At the PBEsol+D3 level, BaMgCdGe2 (F222) (remark: doubtful: it includes the strain energy of another functional's geometry) shows an E_mix (ref. BaMg2Ge2 and BaCd2Ge2, both I4/mmm) of -14.52 meV/atom.